DFT results

BaW2O6 (C2/m), Cs substituting for Ba, 1 in 4 by r²SCAN → cell length a 5.315 Å, b-axis lattice constant 8.958 Å, c-axis lattice parameter 5.895 Å, mean dopant-site bond length (CN = 6) 2.809 Å, volume change per atom 2.961 %